Simulation summary

Pt(111) with adsorbed PtF5 | rev-vdW-DF2 | shortest bond from adsorbate Pt to surface Pt: 2.54 Å | shortest bond from adsorbate F to surface Pt: 2.20 Å | longest Pt-F bond length within the adsorbate: 2.01 Å